DFT results

RbAlTiO4 (P-1) / r2SCAN+rVV10 / shear modulus: 39 GPa / Young's modulus: 104 GPa
cerium samarium nitride (CeSmN2) (No. 166) / DFT (PBEsol) / shear modulus: 93 GPa / Young's modulus: 235 GPa
cobalt gallium antimonide (Co2GaSb) (No. 4) / r2SCAN+rVV10 / shear modulus: 68 GPa / Young's modulus: 175 GPa
intermetallic Na2Pd9Hg (No. 123) / r2SCAN meta-GGA / shear modulus: 33 GPa / Young's modulus: 90 GPa